First-principles data

PW6B95-D3(BJ)//ωB97X-D3(BJ) run on entrance-channel complex of the gas-phase Nb(OH)3Cl2 + H2O → Nb(OH)4Cl + HCl protolysis, singlet spin state (remark: not checked against measurements) finished: ΔH(298 K) relative to separated reactants = -54.3 kJ/mol
r²SCAN-D4//ωB97X-D3(BJ) run on reactant complex of the gas-phase ligand exchange Ir(EtCp)(CO)2 + AlCl3 → IrCl(CO)2 + Al(EtCp)Cl2, singlet spin state (remark: not checked against measurements) finished: ΔH(298 K) relative to separated reactants = -125.8 kJ/mol
r²SCAN-D4//ωB97X-D3(BJ) run on pre-reaction complex of the gas-phase oxidative addition MoCl4 + Cl2 → MoCl6, on the triplet surface (remark: not checked against measurements) finished: ΔH(298 K) relative to separated reactants = -15.6 kJ/mol
r²SCAN-D4//ωB97X-D3(BJ) run on an intermediate of the gas-phase oxidative addition Ru(acac)2(CO) + N2H4 → Ru(acac)2(NH2)2(CO), singlet, with both the old and the new bonds; acac: acetylacetonate (remark: not checked against measurements) finished: ΔH(298 K) relative to separated reactants = -36.8 kJ/mol
PBE0-D3(BJ)//ωB97X-D3(BJ) run on pre-reaction complex of the gas-phase ligand exchange TaHCl4 + BH3 → TaH2Cl3 + BH2Cl, singlet spin state (remark: not checked against measurements) finished: ΔH(298 K) relative to separated reactants = -151.1 kJ/mol
r²SCAN-D4//ωB97X-D3(BJ) run on entrance-channel complex of the gas-phase MoO2Cl2 + CH3SH → MoO2(CH3S)Cl + HCl protolysis, singlet spin state (remark: not checked against measurements) finished: ΔH(298 K) relative to separated reactants = -34.9 kJ/mol
ωB97M-V//ωB97X-D3(BJ) run on an intermediate of the gas-phase ligand exchange Mo(CH2CHCH2)Cp(CO)2 + Al(CH3)2Cl → MoCpCl(CO)2 + Al(CH2CHCH2)(CH3)2, singlet, with both the old and the new bonds (remark: not checked against measurements) finished: ΔH(298 K) relative to separated reactants = 8.4 kJ/mol
r²SCAN-D4//ωB97X-D3(BJ) run on complex formed between NbI5 and SiCl3 prior to the gas-phase abstraction yielding NbI4 and SiCl3I, multiplicity: doublet (remark: not checked against measurements) finished: ΔH(298 K) relative to separated reactants = -13.9 kJ/mol
PW6B95-D3(BJ)//ωB97X-D3(BJ) run on pre-reaction complex of the gas-phase ligand exchange NbH3F2 + AlH3 → NbH4F + AlH2F, singlet spin state (remark: not checked against measurements) finished: ΔH(298 K) relative to separated reactants = -119.1 kJ/mol
ωB97M-V//ωB97X-D3(BJ) run on reactant complex (RC) for RhCl(PF3)2 + HN(CH3)2 → Rh(N(CH3)2)(PF3)2 + HCl (protolysis, gas phase), singlet spin state (remark: not checked against measurements) finished: ΔH(298 K) relative to separated reactants = -167.8 kJ/mol
PW6B95-D3(BJ)//ωB97X-D3(BJ) run on product complex of the gas-phase ligand exchange SiH(N(CH3)2)3 + Zn(C2H5)2 → Si(CH2CH3)(N(CH3)2)3 + ZnH(C2H5), singlet spin state (remark: not checked against measurements) finished: ΔH(298 K) relative to separated reactants = -76.7 kJ/mol
PBE0-D3(BJ)//ωB97X-D3(BJ) run on intermediate of the gas-phase ligand exchange Hf(N(CH3)2)3Cp + AlCl3 → Hf(N(CH3)2)2CpCl + Al(N(CH3)2)Cl2, 2S+1 = 1, bonds present: old and new, off-path structure (remark: not checked against measurements) finished: ΔH(298 K) relative to separated reactants = -189.6 kJ/mol